Calculated properties

## Cd4ZnSe5 (I-4), -3.6% biaxial strain in the (001) plane
HSE06 hybrid DFT results
electron effective mass: 0.11 electron masses